DFT results

Compound  Symmetry  Theory  Calculated minimum direct energy gap [eV]
Ba2CdAs2  Cmc21  HSE06  1.02